Calculated properties

orthorhombic BaH2At (Fmmm, orthorhombic); r²SCAN+rVV10; hole DOS mass m_dh 2.8 m₀; effective density of states in the valence band at 300 K 1.2e+20 cm^-3; valence-band separation E_v1 − E_v2 0.89 eV